DFT results

When a pair of neutral He and Fe atoms in vacuum (lowest electronic state found, relative to the separate atoms) is calculated with scalar-relativistic r²SCAN (remark: not checked against measurements), the pair interaction energy at an interatomic distance of 0.05 Å is 10375.7 eV, the pair interaction energy at an interatomic distance of 0.07 Å is 6554.0 eV, the pair interaction energy at an interatomic distance of 0.1 Å is 3871.0 eV, the pair interaction energy at an interatomic distance of 0.125 Å is 2726.6 eV, the pair interaction energy at an interatomic distance of 0.15 Å is 2017.9 eV and the pair interaction energy at an interatomic distance of 0.2 Å is 1199.6 eV.
When O at the P position in zinc-blende GaP (charge 0, spin 1/2, about C3v symmetry, nucleus: Ga with 1 O at 2.00 Å and 3 P at 2.36 to 2.40 Å, 3.74 Å from the atom with the most spin, mean of 3 alike) is calculated with r²SCAN on HSE06 geometries, the atomic spin population (Voronoi partitioning) is 0.028 electrons.
When Sb on Sc's site in Al3Sc (space group Pm-3m) is calculated with PBEsol + defect scattering theory (remark: not checked against measurements), the dρ_0/dc (c → 0) is 10.8 μΩ cm per at.%.
When a complex of F at the O position and F at the O position in alpha-Al2O3 (charge -2) is calculated with r2SCAN (remark: the vacancy's electrons may be shared out unevenly), the Bader partial charge q on one aluminum atom lying 1.7 Å from the defect center is 1.20 e, the Bader partial charge q on one aluminum atom lying 1.8 Å from the defect center is 2.41 e, the Bader partial charge q on one aluminum atom lying 1.9 Å from the defect center is 2.52 e, the Bader partial charge q on one aluminum atom lying 2.3 Å from the defect center is 2.12 e, the Bader partial charge q on one oxygen atom lying 2.5 Å from the defect center is -1.68 e and the Bader partial charge q on one oxygen atom lying 2.6 Å from the defect center is -1.65 e.
When the aqueous cleavage of the Si-N bond of Si(NH2)3-NH2 (a cluster model of silicon nitride) by HF with H3O⁺ (3 further explicit waters, etchant at 1 mol/L, its parts already together, associative path) is calculated with ωB97M-V/SMD//B3LYP-D4 (remark: this method missed its lab check), the electronic energy of the exit-channel complex relative to the separated-reactant asymptote is -300.4 kJ/mol.
We ran LAK with a full core hole on r²SCAN geometries on an O atom (neighbours Ga at 1.81 Å (which has 4 O), Ga at 1.84 Å (4 O), Zn at 1.92 Å (4 O)) in melt-quenched amorphous InGaZnO4 (quench rate 3 K/ps) (defect-free, quenched sample 4, 1 eV broadening, energy scale calibrated to ZnO's measured peak) (remark: such values missed their lab check; a learned potential made the glass) and found that its oxygen K-edge photoabsorption onset (defined by σ reaching 0.25 Mb) is 532.82 eV, its spectral centroid Ec of the oxygen K-edge absorption in the range 528 to 548 eV is 538.88 eV, its energy position of peak 1 of 3 in the O K-edge X-ray absorption near-edge structure is 536.0 eV, its photon energy of O K-edge absorption peak 2 of 3 is 539.0 eV and its O K-edge photoabsorption peak location (no. 3 of 3) is 543.1 eV.
When tetragonal (P42/nmc) Hf0.5Zr0.5O2 with Er on 12.5% of the cation sites and compensating vacancies on 3.12% of the O sites (stress-free, one quasi-random Hf14Zr14Er4O62 cell) is calculated with LDA (remark: the same calculation in r2SCAN+rVV10 missed its lab check), the ⟨ε^S⟩, static relative permittivity is 30.5, the lowest principal static κ at fixed strain is 26.0, the intermediate principal static dielectric constant (strain-clamped) is 31.3 and the largest principal static dielectric constant at fixed strain is 34.3.
When antipolar orthorhombic (Pbca) ZrO2 with Dy on 18.8% of the cation sites and compensating vacancies on 4.69% of the O sites (stress-free, one quasi-random Zr26Dy6O61 cell) is calculated with PBEsol (remark: not checked against measurements; the antipolar phase is strongly distorted; a more distorted form of the stress-free antipolar phase is lower), the shortest lattice parameter of the pseudocubic cell is 5.092 Å, the bpc (apc ≤ bpc ≤ cpc) is 5.149 Å and the longest pseudocubic lattice parameter is 5.246 Å.
We ran RPBE//rev-vdW-DF2 on the reaction CH3CH* → CH2CH* + H* on Si-terminated PtSi(011) (axes b < a < c) and found that its intrinsic activation energy of the surface step, from the adsorbed reactant is 0.31 eV.
When the first transition state in the aqueous cleavage of the Si-N bond of Si(OH)2-NH in the ring Si(OH)2NH(SiH2NH) (a cluster model of silicon nitride) by acid hydrolysis with H3O⁺ (3 further explicit waters, etchant at 1 mol/L, associative path; at this point: Si-O forms) is calculated with B3LYP-D4/C-PCM, the d(Si–N) for the bond to the leaving group is 1.715 Å, the unsigned wavenumber of the imaginary mode is 33 1/cm, the d(Si–O) of the forming bond is 2.551 Å and the entering group–reaction centre–leaving group angle is 82 deg.
We ran RPBE//rev-vdW-DF2 on *CH3N(CH2)CH3 → *CH3N(CH2)CH2 + *H on RuAl(100) (Al-terminated) and found that its intrinsic activation energy of the surface step, from the adsorbed reactant is 1.47 eV.
We ran ωB97M-V//ωB97X-D3(BJ) on the reaction CF3CH=CHCF3(g) + e⁻ → CF3CHCHCF2(g) + F⁺(g) + 2e⁻ (parent molecule: (E)-1,1,1,4,4,4-hexafluoro-2-butene) and found that its 0 K thermochemical threshold energy is 22.22 eV.
When full-Heusler ScPt2Sn (r2SCAN structure) is calculated with r²SCAN + Boltzmann transport with a constant mean free path (remark: this method missed its lab check; the lattice has imaginary phonons at 295 K in one or more functionals; the bands' parts of the mean Hall coefficient nearly cancel, so unequal scattering could change even its sign), the apparent charge-carrier density from the modulus of the mean Hall constant at 295 K is 48.2 ×10²² cm⁻³ and the Hall mobility μH at 295 K per nanometer of mean free path is 0.127 cm²/Vs.
We ran r2SCAN on polar orthorhombic (Pca21) Hf0.5Zr0.5O2 with Ce on 6.25% of the cation sites ((001) film at 0% biaxial strain, one quasi-random Hf15Zr15Ce2O64 cell, lowest unconstrained path found for polarization reversal in 32 formula units) (remark: not checked against measurements) and found that its polarisation switching barrier is 39.8 meV per formula unit.
When the reaction O-Zr(C5H5)(NMe2)2* → O-Zr(C5H5)(NMeCH2)* + HNMe2 (hydrogen transfer between ligands; following O-H* + ZrCp(NMe2)3 → O-Zr(C5H5)(NMe2)2* + HNMe2; the grafted Zr is bonded to one O of the surface) on α-cristobalite SiO2(101) with 4.9 single silanols per nm² (1.63 nm² cell) is calculated with transition-state theory on RPBE//r²SCAN+rVV10 (remark: not checked against measurements), the log10(k/s⁻¹) at 100 °C is -4.8, the log10(k/s⁻¹) at 200 °C is -1.0, the log10(k/s⁻¹) at 300 °C is 1.4 and the log10(k/s⁻¹) at 400 °C is 3.2.
When the gas-phase dissociative electron attachment e⁻ + SiMe3(SH) → SiMe3 + SH⁻ is calculated with PBE0-D3(BJ)//ωB97X-D3(BJ) (remark: not checked against measurements), the 0 K thermochemical threshold energy is 1.75 eV.
We ran HSEsol on Li on Be's site in wurtzite BeO (space group P63mc) (in its lowest form at each charge) (remark: not checked against measurements) and found that its relaxation volume of the defect with charge +1, electron chemical potential at the VBM is 6.2 Å3, its defect relaxation volume in charge state +1 at EF = E_CBM is 14.1 Å3, its gradient of formation energy against tensile biaxial strain, (001) plane, charge +1, p-type limit (EF at VBM) is -116 meV/%, its strain derivative of the defect formation energy for uniaxial stress along [100] (tensile strain positive), charge state +1, EF at the VBM, minimum over defect orientations is -71 meV/% and its formation energy change per unit tensile strain under [100] uniaxial stress, highest value over orientations, q = +1, EF at the valence band maximum is -29 meV/%.
We ran r²SCAN-D4//ωB97X-D3(BJ) on the gas-phase ion-pair formation e⁻ + ZrEtCl → ZrEt⁺ (rearranged) + Cl⁻ + e⁻ (remark: not checked against measurements; a ground state's spin is unsure) and found that its 0 K thermochemical threshold energy is 7.61 eV.
When the reaction CH2OH* → HCHO* + H* on Si-terminated tetragonal WSi2(112) is calculated with rev-vdW-DF2 (remark: not checked against measurements), the ΔE of reaction with adsorbates at infinite separation is -0.70 eV.
We ran HSE06//r²SCAN+rVV10 on the removal of one surface atom as ZnCl2(g) on initially clean (10-10) facet of wurtzite-phase ZnO with HCl adsorbed to an areal density of 3.0 × 10¹⁴ cm⁻² (1.34 nm² cell) (remark: not checked against measurements; an upper bound) and found that its lowest removal energy found among the sites, with any ligands supplied by the surface is 2.87 eV.
We ran r²SCAN-D4//PBE0-D3(BJ) on the gas-phase reaction Ir(CH2CHCHCH2)Cp → Ir(CH2CHCHCH)Cp + H (remark: not checked against measurements) and found that its ΔHr(T = 298 K) is 393.1 kJ/mol.
We ran ωB97M-V//ωB97X-D3(BJ) on gaseous FeH (name: iron monohydride) and found that its Fe 4s character of the vertically ionized orbital is 55 %, its Fe 3d character of the vertically ionized orbital is 44 % and its RMS radius of the vertically ionized orbital is 1.5 Å.
When Bi at the P position in cubic ordered Ga0.25Al0.75P (space group P-43m, #215) (an ordered alloy) is calculated with DD-RSH-CAM (remark: spin-orbit coupling matters here, and is left out), the transition level ε(1+/0) measured from the VBM is 0.30 eV and the transition level ε(1+/0) measured down from the CBM is 2.15 eV.
When a pair of neutral Mg and Sr atoms in vacuum (lowest electronic state found, the interaction energy over the bare nuclei's repulsion) is calculated with scalar-relativistic r²SCAN (remark: not checked against measurements), the Coulomb screening function at an internuclear distance of 3 Å is 0.000221, the Coulomb screening function at an internuclear distance of 3.25 Å is 5.86e-05, the Coulomb screening function at an internuclear distance of 3.5 Å is -3.59e-05 and the Coulomb screening function at an internuclear distance of 3.75 Å is -8.38e-05.